Computed values

Crystal & Space group & System & Method & Remark & Result & lab value \\
\hline
AgCN$_4$H$_4$ & P-1 & neutral H vacancy (site 3 of 4), 40-site supercell, all Δμ = 0 relative to the elemental phases & HSE06+D3(BJ) & doubtful: it includes the strain energy of another functional's geometry & formation enthalpy 2.00 eV & - \\
IrPtGe$_2$(010) & P2$_1$/m & film thickness 7.4 Å & HSE06 & - & workfunction 4.77 eV & - \\
Ga$_2$Al$_3$As$_4$Sb(010) & Imm2 & film thickness 4.1 Å & HSE06 & - & VBM depth below vacuum 5.39 eV & - \\
RbHSeO4 & P1 & - & DD-PBE0 & - & theoretical largest spacing between adjacent energy levels near the Fermi level 8.845 eV; theoretical energy of the lowest unoccupied state relative to the highest occupied state 8.845 eV & - \\
Hf$_2$Nb$_3$TiC$_6$(100) & C2/m & film thickness 9.5 Å & BEEF-vdW & doubtful: it includes the strain energy of another functional's geometry & surface energy 3.47 J/m2 & - \\
Sc$_2$Ge & P4/nmm & - & vdW-DF3-opt2 & - & density of states N(E) averaged over approximately E$_F$ ± 0.2 eV 0.789 states/eV per atom & - \\
Zr$_2$PtPdGa$_2$(11-20) & P-6m2 & film thickness 6.7 Å & HSE06 & doubtful: it includes the strain energy of another functional's geometry & surface energy 1.95 J/m2 & - \\
Cs3AgF4 & Immm & (100) surface, 4.0 Å film & PBEsol & - & CBM depth below vacuum 0.92 eV & - \\
Sr$_3$Sn$_2$O$_7$ & Cmcm & O-site Br (site 1 of 4), on 1 of 28 sublattice sites & HSE06 & doubtful: it includes the strain energy of another functional's geometry & energy of substitution 5.15 eV & - \\
MgOsO$_4$(010) & Cmmm & film thickness 13.0 Å & MS-B86bl & - & workfunction 5.78 eV & - \\
AuInTe$_2$ & I-42m & - & GAM & - & volume 39.5 Å^3/atom & - \\
Hf4Fe4Ir2Rh2Al3In & Fmm2 & - & r2SCAN & - & formation energy from the elements -0.60 eV atom⁻¹ & - \\
SnB2O3F2 & P31m & sheet, 1 layer & r2SCAN+rVV10 & - & cleaving energy 1.09 J/m2 & - \\
LaRhGe & - & (11-20) film, about 8 Å thick (on the ordered crystal's own axes) & vdW-DF2 & - & density of states N(E) averaged over approximately E$_F$ ± 0.2 eV 0.706 states/eV per atom & - \\
HfZr5N5 & C2/m & (100) surface, 4.8 Å film & r2SCAN & - & surface energy 2.98 J/m2 & - \\
In$_2$GaAl$_3$Sb$_6$ & Pmm2 & neutral Al vacancy (site 2 of 2), 48-atom supercell & r2SCAN & - & average outward breathing displacement of the defect's nearest neighbours -0.257 Å; maximum host-atom displacement 0.340 Å & - \\
Mo$_2$IrRh & Pmm2 & neutral Rh vacancy, 32-site supercell, all Δμ = 0 relative to the elemental phases & HSE06 & doubtful: it includes the strain energy of another functional's geometry & formation enthalpy 3.76 eV & - \\
MgLaIrSi$_2$ & I-4m2 & - & r2SCAN+rVV10 & doubtful: it includes the strain energy of another functional's geometry & formation energy from the elements -0.79 eV atom⁻¹ & - \\
Ca$_2$H$_3$Br(10-10) & P-3m1 & film thickness 10.0 Å & BLYP & doubtful: it includes the strain energy of another functional's geometry & surface energy 0.70 J/m2 & - \\
Ti3AlC2 & P63/mmc & Sn substituting for Ti (3-fold site), 1 in 24 & PET-OMat-S (machine-learned potential) & - & energy of substitution 3.64 eV & - \\
YAlO3 & Pnma & Pd substituting for Al, 25% Pd & HSE06 & - & theoretical largest spacing between adjacent energy levels near the Fermi level 2.878 eV; theoretical energy of the lowest unoccupied state relative to the highest occupied state 2.595 eV; total spin moment per cell 1 Bohr magnetons; largest local magnetic moment (spin contribution) 0.612 Bohr magnetons & - \\
Ti2WAl & Fm-3m & (110) surface, 8.9 Å film & EAM (force field) & - & surface energy 1.44 J/m2 & - \\
RhPt3Sb8 & R-3 & (0001) surface, 3.7 Å film & PBEsol & - & surface energy 0.72 J/m2 & - \\
Sb6S4Te5 & Cm & sheet, 2 layers & HSE06+D3(BJ) & doubtful & CBM depth below vacuum 4.23 eV & - \\
B-V$_2$O$_5$ & - & vanadium-site Ru, on 1 of 8 sublattice sites & LC-ωPBE & - & theoretical largest spacing between adjacent energy levels near the Fermi level 7.338 eV; theoretical energy of the lowest unoccupied state relative to the highest occupied state 7.338 eV; total spin moment per cell 3 Bohr magnetons; largest local magnetic moment (spin contribution) 1.537 Bohr magnetons & undoped V2O5 (Pmmn): band gap = 2.2 eV \\
Pd5Sn & Cmmm & neutral Pd vacancy (site 1 of 3), 36-atom cell, Pd-rich & PBEsol & - & formation enthalpy 0.92 eV & - \\
TaRuCuPt$_3$ & R3m & - & HSE06 & doubtful: it includes the strain energy of another functional's geometry & enthalpy of mixing ΔH$_{mix}$ from the F-43m end members TaRuCu$_4$ and TaRuPt$_4$ -44.33 meV atom⁻¹ & - \\
Ti$_2$Nb$_2$CN$_3$ & P4/mmm & neutral N-on-C antisite, 32-atom supercell & r2SCAN+D3(BJ)-ATM & - & density of states N(E) averaged over approximately E$_F$ ± 0.4 eV 0.434 states/eV per atom & - \\
Ca3Pt2Ni7 & R-3m & neutral Ca vacancy (16-fold site), 36-atom cell & r2SCAN & - & density of states N(E) averaged over approximately E$_F$ ± 0.4 eV 0.864 states/eV per atom; spin polarization near the Fermi level -46.12 %; largest local magnetic moment (spin contribution) 0.521 Bohr magnetons & - \\
TiSi2-type RuAl$_2$(100) & - & film thickness 3.5 Å & HSE12 & doubtful & workfunction 3.69 eV & - \\
orthorhombic Sb2Se3 & Pnma & sheet, 1 layer & r2SCAN+D4 & - & theoretical minimum direct energy gap 1.079 eV & bulk Sb2Se3 (Pnma): smallest direct gap = 1.22 eV \\
Pt2Pd7 & P-31m & (11-20) surface, 9.5 Å film & r2SCAN+D3(BJ) & - & surface energy 2.28 J/m2 & - \\